DFT results

crystal  system  functional  remark  result
bare (-111) surface of the monoclinic polymorph of HfO$_{2}$  ordered monolayer of the alcohol C18H38O (R-OH → RO* + H*, R = octadecyl, H* on a surface anion), grafting density 2.29 molecules/nm², 1 per simulation cell  rev-vdW-DF2  -  no. of gauche bonds in tails 0 per cell; mean molecule–substrate bond count 1 per molecule; O(molecule)–Hf(surface) bond length 2.02 Å
clean Cu(100)  ordered monolayer of the thiol C12H23F3S (R-SH → RS* + ½ H2, R = 12,12,12-trifluorododecyl), grafting density 3.16 molecules/nm², 1 per simulation cell  rev-vdW-DF2  without the metal adatoms that real thiolates bind  no. of gauche bonds in tails 0 per cell; mean molecule–substrate bond count 4 per molecule; avg. bond length, adsorbate S to substrate Cu 2.40 Å